Simulation summary

PET-OMat-S (machine-learned potential) predicts that Re$_{3}$MoS$_{5}$Se$_{3}$ [Pm] (remark: doubtful: it includes the strain energy of another functional's geometry) has an energy of mixing ΔE$_{mix}$ (reference states: Mo$_{4}$S$_{5}$Se$_{3}$ and Re$_{4}$S$_{5}$Se$_{3}$, both in space group Pm) of 15.08 meV/atom.